Simulation summary

Formula  Case  Theory  Remark  Result
SiH₃CH₃* → CH₃* + SiH₃* on the Co/Si-terminated CoSi(100) surface with 20.5 preadsorbed Co atoms/nm²  A = 1.17 nm²  harmonic transition-state theory on r2SCAN+rVV10//rev-vdW-DF2  the same calculation in rev-vdW-DF2 missed its lab check on clean surfaces' barriers; the energy of spin polarization is rev-vdW-DF2's; a pose with a barely broken bond is lower; an adsorbed state may be short-lived; it may split as it lands; the path may rise further; only an estimate, as no saddle converged; the slab's lower magnetic state isn't used; further bonds break past the saddle  log10 of the forward rate constant in s⁻¹ (200 °C) 10.2; log10 of the forward rate constant in s⁻¹ (300 °C) 10.5; log10 of the forward rate constant in s⁻¹ (400 °C) 10.8
decomposition of SiH₃CH₃* to CH₃* + SiH₃* on PF₃-covered Ni/Si-terminated NiSi(111) at 2.6 PF₃/nm²  A = 1.16 nm²  harmonic transition-state theory on r2SCAN+rVV10//rev-vdW-DF2  the same calculation in rev-vdW-DF2 missed its lab check on clean surfaces' barriers  log10 of the forward rate constant in s⁻¹ (200 °C) -3.8; log10 of the forward rate constant in s⁻¹ (300 °C) -1.1; log10 of the forward rate constant in s⁻¹ (400 °C) 0.8; log10 of the backward rate constant in s⁻¹ (300 °C, per site at unit coverages) -13.1; log10 of the reaction probability per collision from the gas (300 °C, if the layer doesn't block it) -13.3
the reaction CH3CH2OH* → CH3CHOH* + H* on Ir(111) precovered with 1.9 (Cp) per nm²  1.61 nm² cell  harmonic transition-state theory on r2SCAN+rVV10//rev-vdW-DF2  the same calculation in rev-vdW-DF2 missed its lab check on clean surfaces' barriers; the layer has a lower arrangement that the search missed  log10 of the forward rate constant in s⁻¹ (200 °C) 6.6; log10 of the forward rate constant in s⁻¹ (300 °C) 7.7; log10 of the forward rate constant in s⁻¹ (400 °C) 8.5; log10 of the backward rate constant in s⁻¹ (300 °C, per site at unit coverages) 4.8
HfNF₃* dissociation to HfNF₂* + F* on the HfN(100) surface exposing both Hf and N  -  harmonic transition-state theory on optB88-vdW//rev-vdW-DF2  the same calculation in rev-vdW-DF2 missed its lab check on barriers  log10 of the forward rate constant in s⁻¹ (200 °C) -0.2; log10 of the forward rate constant in s⁻¹ (300 °C) 2.1; log10 of the forward rate constant in s⁻¹ (400 °C) 3.7; log10 of the backward rate constant in s⁻¹ (300 °C, per site at unit coverages) 6.9
reaction Ru(tmm)(CO)3* → Ru(CH2C(CH)CH2)(CO)3* + H* on Al-terminated RuAl(100) precovered with 3.1 CH3CH(CH2)CH3 per nm²  1.61 nm² cell, tmm: trimethylenemethane  harmonic transition-state theory on optB88-vdW//rev-vdW-DF2  the same calculation in rev-vdW-DF2 missed its lab check on clean surfaces' barriers; may be too fast, as any rise to the separated fragments isn't counted  log10 of the forward rate constant in s⁻¹ (200 °C) -0.7; log10 of the forward rate constant in s⁻¹ (300 °C) 1.6; log10 of the forward rate constant in s⁻¹ (400 °C) 3.2; log10 of the reaction probability per collision from the gas (300 °C, if the layer doesn't block it) -4.8
reaction Rh(cod)(Cp)* → Rh(cyclo[CCHCHCHCH])(cod)* + H* on Rh(111) precovered with 7.6 CO per nm²  1.57 nm² cell, cod: 1,5-cyclooctadiene  harmonic transition-state theory on optB88-vdW//rev-vdW-DF2  the same calculation in rev-vdW-DF2 missed its lab check on clean surfaces' barriers; may be too fast, as any rise to the separated fragments isn't counted  log10 of the forward rate constant in s⁻¹ (200 °C) 5.0; log10 of the forward rate constant in s⁻¹ (300 °C) 6.6; log10 of the forward rate constant in s⁻¹ (400 °C) 7.6
the reaction Ta((CH3)3CN)(HN(CH3)2)(N(CH3)2)(NH2)* → Ta((CH3)3CN)(N(CH3)2)(NH2)* + HN(CH3)2* on N-terminated ε-TaN(10-11)  -  harmonic transition-state theory on r2SCAN+rVV10//rev-vdW-DF2  the same calculation in rev-vdW-DF2 missed its lab check on barriers  log10 of the forward rate constant in s⁻¹ (200 °C) 8.0; log10 of the forward rate constant in s⁻¹ (300 °C) 9.0; log10 of the forward rate constant in s⁻¹ (400 °C) 9.8; log10 of the backward rate constant in s⁻¹ (300 °C, per site at unit coverages) -4.4
reaction cyclo[C(CH)CHCHCHCH]* → cyclo[CCHCHCHCH]* + CH* on Si-terminated HfSi(210) (axes b < c < a)  -  harmonic transition-state theory on r2SCAN+rVV10//rev-vdW-DF2  the same calculation in rev-vdW-DF2 missed its lab check on barriers  log10 of the forward rate constant in s⁻¹ (200 °C) -3.0; log10 of the forward rate constant in s⁻¹ (300 °C) -0.1; log10 of the forward rate constant in s⁻¹ (400 °C) 1.9; log10 of the backward rate constant in s⁻¹ (300 °C, per site at unit coverages) -3.9
the reaction Zr(CH3)2Cp2* → Zr(CH3)2(Cp)* + (Cp)* on Al-terminated D023-ZrAl3(110)  -  harmonic transition-state theory on RPBE//rev-vdW-DF2  the barrier may be far too high, as the path may not begin at the reactant's lowest pose; the saddle is mainly another motion than the bond's breaking; the reactant is unbound in this method, so this means little  log10 of the forward rate constant in s⁻¹ (200 °C) -5.0; log10 of the forward rate constant in s⁻¹ (300 °C) -1.9; log10 of the forward rate constant in s⁻¹ (400 °C) 0.3
H₂* dissociation to 2 H* on tetragonal-phase MoSi₂(112) (Si-terminated, 8.1 Cl/nm² precoverage)  A = 1.24 nm²  harmonic transition-state theory on r2SCAN+rVV10//rev-vdW-DF2  the same calculation in rev-vdW-DF2 missed its lab check on clean surfaces' barriers; the surface itself rearranges; the layer rearranges into a lower form than its reference; the layer has a lower arrangement that the search missed; counts from the reactant's rearranged layer; may include a further rebuilding of the surface; DFT didn't follow the whole path  log10 of the forward rate constant in s⁻¹ (200 °C) 3.0; log10 of the forward rate constant in s⁻¹ (300 °C) 4.2; log10 of the forward rate constant in s⁻¹ (400 °C) 5.1
reaction H2* → 2 H* on Si-terminated PtSi(011) (axes b < a < c) precovered with 5.1 CH3 per nm²  A = 1.58 nm²  harmonic transition-state theory on r2SCAN+rVV10//rev-vdW-DF2  the same calculation in rev-vdW-DF2 missed its lab check on clean surfaces' barriers  log10 of the forward rate constant in s⁻¹ (200 °C) 3.0; log10 of the forward rate constant in s⁻¹ (300 °C) 4.1; log10 of the forward rate constant in s⁻¹ (400 °C) 4.9; log10 of the backward rate constant in s⁻¹ (300 °C, per site at unit coverages) 7.5; log10 of the reaction probability per collision from the gas (300 °C, if the layer doesn't block it) -7.7
reaction Ni(CH2CHCH2)(Cp)* → Ni(CH2CHCH)(Cp)* + H* on Al/Ni-terminated NiAl(110) precovered with 4.3 C2H5 per nm²  A = 0.94 nm²  harmonic transition-state theory on rev-vdW-DF2  this method missed its lab check on clean surfaces' barriers; the layer rearranges into a higher form than its reference, and a lower one may exist; may be too fast, as any rise to the separated fragments isn't counted  log10 of the forward rate constant in s⁻¹ (200 °C) -0.7; log10 of the forward rate constant in s⁻¹ (300 °C) 1.5; log10 of the forward rate constant in s⁻¹ (400 °C) 3.1; log10 of the reaction probability per collision from the gas (300 °C, if the layer doesn't block it) -12.3